Computed values

## rutile SnO2 (#136), Ga on the Sn site paired with a H interstitial defect, charge +1, spin 1/2, about C1 symmetry, nucleus: Sn with 6 O at 2.00 to 2.18 Å, 2.18 Å from the atom with the most spin
HSE results
remark: the isotropic part lacks core polarization
tin-119 hyperfine tensor eigenvalue with the smallest absolute value: 107 MHz
principal ¹¹⁹Sn hyperfine coupling constant of intermediate magnitude: 110 MHz
principal ¹¹⁹Sn hyperfine coupling constant of largest magnitude: 123 MHz